pristine (-111) facet of m-ZrO2, S atom (in C4H9S; bonded to C, and to Zr of the surface; accepting an H bond from O) of reacted BuSH (split into C4H9S (on Zr) and H (on O)), surface coverage 0.75 nm⁻² | r2SCAN ΔSCF on r2SCAN+rVV10 geometries (remark: not checked against measurements; other products may be lower) | core-level S 2p3/2 binding-energy shift (relative to S bonded to H and C in gaseous BuSH): -2.68 eV | initial-state part of the S 2p3/2 shift (relative to S bonded to H and C in gaseous BuSH): -0.45 eV | final-state (screening) part of the S 2p3/2 shift (relative to S bonded to H and C in gaseous BuSH): -2.23 eV
clean (0001) surface of hexagonal La2O3, S atom (in C2H5S; bonded to C, and to 3 La of the surface) of reacted EtSH (split into C2H5S (on La) and H (on O)), surface coverage 0.83 nm⁻² | HSE06 ΔSCF on r2SCAN+rVV10 geometries (remark: not checked against measurements; other products may be lower; a little less sure, as it converged slowly) | S 2p3/2 core-level shift (CLS) referenced to S bonded to H and C in gas-phase C2H5SH: -3.39 eV
hydroxylated β-Ga2O3(010), with 5.8 terminal OH and 5.8 bridging OH per nm², S atom (in SH; bonded to H, and to Ga of the surface; accepting an H bond from O) of the adsorbed product of the step OH* + H2S → SH* + H2O, coverage 0.73 per nm² | r2SCAN ΔSCF on r2SCAN+rVV10 geometries (remark: not checked against measurements; the product may have lower forms) | XPS chemical shift of S 2p3/2 vs. S bonded to 2 H in H2S(g): -2.94 eV | initial-state part of BE(S 2p3/2) − BE(2p3/2 of S bonded to 2 H in H2S gas): -0.62 eV | S 2p3/2 final-state shift (screening part only) vs. S bonded to 2 H in H2S(g): -2.32 eV
gaseous carbonyl sulfide (COS), S atom (bonded to C), free molecule | all-electron r2SCAN ΔSCF on r2SCAN+rVV10 geometries | XPS chemical shift of S 2p3/2 vs. S bonded to 2 H in H2S(g): 0.47 eV